{"compound": "AuCu8", "space_group": "I4/mmm", "method": "GGA-PBEsol", "remark": "without LO-TO splitting", "highest zone-center phonon frequency [cm⁻¹]": 239}
{"compound": "Ga2Al3AsSb4", "space_group": "Cm", "method": "PET-OMat-S (machine-learned potential)", "remark": "without LO-TO splitting", "highest zone-center phonon frequency [cm⁻¹]": 329}
{"compound": "Ba₂CN₂Br₂", "space_group": "#12", "method": "PET-OMat-S (machine-learned potential)", "remark": "without LO-TO splitting", "highest zone-center phonon frequency [cm⁻¹]": 1977}
{"compound": "Fe2Co3Ni2", "space_group": "R3m", "method": "PET-OMat-S (machine-learned potential)", "remark": "without LO-TO splitting", "highest zone-center phonon frequency [cm⁻¹]": 283}
{"compound": "NaICl₂", "space_group": "#194", "method": "PET-MAD-S 1.6 (machine-learned potential)", "remark": "without LO-TO splitting", "highest zone-center phonon frequency [cm⁻¹]": 281}
{"compound": "hafnium molybdenum arsenide (HfMoAs)", "space_group": "#189", "method": "GGA-PBEsol", "remark": "without LO-TO splitting", "highest zone-center phonon frequency [cm⁻¹]": 303}
{"compound": "V4WRu", "space_group": "Cmmm", "method": "MACE-MPA-0 (machine-learned potential)", "remark": "without LO-TO splitting", "highest zone-center phonon frequency [cm⁻¹]": 319}
{"compound": "Ti₄SiC₂Sb", "space_group": "#187", "method": "SevenNet-0 (machine-learned potential)", "remark": "without LO-TO splitting", "highest zone-center phonon frequency [cm⁻¹]": 520}
{"compound": "Rh-Pt-Pd compound RhPt₈Pd₂", "space_group": "#12", "method": "GGA-PBEsol", "remark": "without LO-TO splitting", "highest zone-center phonon frequency [cm⁻¹]": 203}
{"compound": "ordered BeHg₀.₅Zn₁.₅S₃", "space_group": "#5", "method": "GGA-PBEsol", "remark": "without LO-TO splitting", "highest zone-center phonon frequency [cm⁻¹]": 552}
{"compound": "La3BiSe2", "space_group": "P-3m1", "method": "GGA-PBEsol", "remark": "without LO-TO splitting", "highest zone-center phonon frequency [cm⁻¹]": 174}
{"compound": "Sc2HfIr2", "space_group": "P-3m1", "method": "GGA-PBEsol", "remark": "without LO-TO splitting", "highest zone-center phonon frequency [cm⁻¹]": 258}